Computed values

a-InGaZnO₄ obtained at a quenching rate of 270 K ps⁻¹, Ga atom (neighbours O at 1.79, 1.85, 1.87 and 1.89 Å; nearest metal Zn at 3.12 Å; 4.51 Å from the defect) at an O vacancy (charge +1; the missing O was bonded to 1 In, 1 Ga and 2 Zn; nearest metals Ga at 1.9 Å, In at 2.2 Å, Zn at 2.4 Å, Zn at 2.6 Å and Ga at 3.4 Å)
functional: r2SCAN
remark: a learned potential made the glass; this form is never the stable one in HSE06
s-orbital spin population in the atom's PAW sphere: 0.003 electrons
p-projected spin density integrated over the atomic PAW sphere: 0.003 electrons
d component of the site-projected spin magnetisation (PAW sphere): 0.001 electrons